{"compound": "(001) InSe₂ surface", "space_group": "C2/m, No. 12", "method": "r2SCAN+rVV10", "specific surface energy [J m-2]": 0.14}
{"compound": "(010) SrAu₂SiSe₄ surface", "space_group": "C222₁, No. 20", "method": "r2SCAN+rVV10", "specific surface energy [J m-2]": 0.45}
{"compound": "(100) SrLa₂Te₄ surface", "space_group": "I-42d, No. 122", "method": "r2SCAN+rVV10", "remark": "may be polar", "specific surface energy [J m-2]": 0.81}
{"compound": "(001) Cu₂HgGeSeS₃ surface", "space_group": "Cm, No. 8", "method": "r2SCAN meta-GGA", "remark": "may be polar", "specific surface energy [J m-2]": 0.79}
{"compound": "(100) W₂O₃I₄ surface", "space_group": "C2/m, No. 12", "method": "r2SCAN+rVV10", "specific surface energy [J m-2]": 0.14}
{"compound": "(110) V₆Ni₁₆Si₇ surface", "space_group": "Fm-3m, No. 225", "method": "r2SCAN meta-GGA", "specific surface energy [J m-2]": 2.24}
{"compound": "(20-21) YPd₂In surface", "space_group": "P6₃/mmc, No. 194", "method": "r2SCAN meta-GGA", "specific surface energy [J m-2]": 1.37}
{"compound": "(11-22) Zr₂O surface", "space_group": "P312, No. 149", "method": "r2SCAN meta-GGA", "specific surface energy [J m-2]": 1.69}
{"compound": "(001) Zn₂Sn₂Sb₃P surface", "space_group": "C2, No. 5", "method": "r2SCAN meta-GGA", "remark": "may be polar", "specific surface energy [J m-2]": 0.57}
{"compound": "NiVTe2", "space_group": "P-3m1", "system": "(0001) surface", "method": "r2SCAN+rVV10", "specific surface energy [J m-2]": 0.51}
{"compound": "V2B", "space_group": "I4/m", "system": "(310) surface", "method": "r2SCAN meta-GGA", "specific surface energy [J m-2]": 3.76}
{"compound": "(010) CrB-type HfAl surface", "method": "r2SCAN meta-GGA", "specific surface energy [J m-2]": 1.88}